Compound	Symmetry	Case	Method	Remark	Result
F_O in amorphous In-Zn oxide (In:Zn = 1:2)	-	at an O site originally bonded to Zn at 1.92 Å, Zn at 1.99 Å, Zn at 2.06 Å, In at 2.28 Å	DFT-r2SCAN	a learned potential made the glass; not checked against measurements; one site in one model; includes a lasting rearrangement of the glass	Fermi level, counted upwards from the conduction band minimum, at which the ion takes two electrons and parts into a neutral O vacancy and a distant ion (charge +1) 1.02 eV
tetragonal (P42/nmc) phase of ZrO2 doped with Gd on 12.5% of cation sites, with 3.12% of the O sites vacant for charge compensation	-	clamped to the polar phase's (111) plane at -2% biaxial strain, in its own lowest orientation, one quasi-random Zr28Gd4O62 cell	HSE06 on r2SCAN+rVV10 geometries	the same calculation in r2SCAN+rVV10 missed its lab check	energy relative to the antipolar Pbca film -44.7 meV per formula unit
adsorbate-free Al(111)	-	C atom (in C8H13Pt; bonded to 3 H and C) of the adsorbed product of the step Pt(MeCp)Me3 → Pt(MeCp)Me2* + Me*, coverage 0.91 per nm²	r2SCAN ΔSCF on r2SCAN+rVV10 geometries	not checked against measurements; the product may have lower forms; the hole is probably overscreened in this small cell; a charge-transfer final state, so the main line may lie higher	core-level C 1s binding-energy shift (relative to C bonded to 3 H and C in gaseous Pt(MeCp)Me3, after adding the adsorbate-free surface's work function) -1.14 eV; final-state (screening) part of the C 1s shift (relative to C bonded to 3 H and C in gaseous Pt(MeCp)Me3, after adding the adsorbate-free surface's work function) -1.35 eV
amorphous In-Zn-O with In:Zn = 1:5	-	O atom (bonded to 4 Zn; 2.48 Å from the defect) at an O vacancy with one H 2.2 Å away (charge -1; as H on metal; the missing O was bonded to 4 Zn; the metals nearest to the vacant site are Zn at 1.6 Å, Zn at 1.6 Å, Zn at 1.9 Å, Zn at 2.3 Å and Zn at 3.4 Å)	DFT-r2SCAN	such values missed their lab check; a learned potential made the glass; it may ionize in a larger cell; metals trap two of the electrons, and in HSE06 such forms are almost never as stable as charge +1	¹⁷O quadrupole coupling C_Q (eQV_zz/h) -1.54 MHz; η (EFG) 0.80
(101)-oriented α-cristobalite SiO2 with a single-silanol surface concentration of 4.9 × 10¹⁴ cm⁻²	-	surface O atom (bonded to H and Si, and to Zr of the adsorbate; level with the adsorbate-free surface's top heavy atom) beside intact adsorbed Zr(OiPr)4, coverage 0.61 per nm²	r2SCAN ΔSCF on r2SCAN+rVV10 geometries	its lab check passed, but had no case like this; at best metastable, as a reacted form is lower	O 1s binding energy (referenced to the vacuum level of the adsorbate-free surface, calibrated to one measured line) 538.75 eV; XPS chemical shift of O 1s from the substrate component 0.78 eV; O 1s CLS in the initial-state approximation, relative to the substrate peak 0.68 eV; final-state term of ΔEB(O 1s) relative to the substrate peak 0.10 eV
bare (10-10)-oriented AlN surface	-	ordered monolayer of the thiol C11H24OS (R-SH → RS* + H*, R = 11-hydroxyundecyl, H* on a surface anion), 2.59 molecules per nm², 2 per cell	rev-vdW-DF2	this kind of calculation missed its lab check; such changes were mostly too negative	ΔΦ (vacuum level shift, no band bending) -0.97 eV
4H-SiC slab with a bare (11-20) face	-	Zn atom (in C2H5Zn; bonded to C, and to 2 C and 2 Si of the surface) of reacted ZnEt2 (split into C2H5Zn (on C and Si) and C2H5 (on Si)), coverage 0.93 per nm²	r2SCAN on r2SCAN+rVV10 geometries	other products may be lower	ground-state Bader charge of Zn 0.94 e; net Bader charge of the core-ionized zinc atom, core-hole charge included 1.42 e; increase in the adsorbate's Bader electron population with the core hole (an overestimate of the charge transfer) 0.38
wurtzite ZnO	P63mc	Pd on Zn's site, charge -1, spin 1/2, about Cs symmetry, nucleus: O with 3 Zn at 1.90 to 1.91 Å, 2.61 Å from the atom with the most spin	DFT-HSE06	-	isotropic ¹⁷O hyperfine constant A_iso -2.45 MHz; ¹⁷O dipolar hyperfine coupling T (A∥ = a_iso + 2T) -1.46 MHz; nuclear quadrupole coupling constant of ¹⁷O 3.07 MHz; quadrupole asymmetry parameter 0.04; Voronoi spin population of the atom 0.004 electrons; p-orbital spin population in the atom's PAW sphere 0.005 electrons